DFT results

Q: What does HSE06 give for the neutral point defect V_Ni (site 1 of 2) in Sn2Ag3Ni3 (space group #25) (32-atom cell, chemical potentials of the pure elements) (remark: doubtful: it includes the strain energy of another functional's geometry)?
A: The defect formation energy is 0.3 eV.